1. PmCd2F7 [P-1]: r2SCAN+rVV10 shear modulus μ 43 GPa, Young's modulus of elasticity 116 GPa
2. Ba2AlNbO6 [P63/mmc]: hybrid DFT (HSE06) calculated smallest direct gap 3.05 eV, calculated SOC-corrected band gap 3.04 eV
3. Cu2In2Se3S [C2]: DFT (r2SCAN) compression modulus 64 GPa
4. Sc3C2Cl [P-3m1]: r2SCAN+rVV10 shear modulus μ 76 GPa, Young's modulus of elasticity 185 GPa
5. Ba8Sr7Ca8EuMo8O48 [P1]: HSEsol mean atomic volume 13.8 Å^3/atom
6. (111)-oriented Ir3Si4 surface [Pnma]: DFT (r2SCAN) surface formation energy 1.75 J/m²
7. LiBeGa3As4 [I222]: hybrid DFT (HSE06) calculated smallest direct gap 1.76 eV, calculated SOC-corrected band gap 1.54 eV
8. (10-14)-oriented ordered W1.5Mo1.5Al surface [R32]: DFT (r2SCAN) work function Φ 4.36 eV
9. Cd2AlTaO6 [R-3]: DFT (r2SCAN) shear modulus μ 97 GPa, Young's modulus of elasticity 252 GPa
10. strontium metatantalate [P-31m]: DFT (r2SCAN) density ρ 6.98 g/cm^3, energy above the convex hull of competing phases 36 meV per atom, cohesive energy 7.12 eV atom⁻¹
11. Pt2Ga3 [P-3m1], neutral Pt vacancy: DFT (r2SCAN) vacancy-induced change in total magnetic moment 0.00 μ_B
12. AcCu7In6O14 [R-3]: hybrid DFT (HSE06) formation energy -1.34 eV atom⁻¹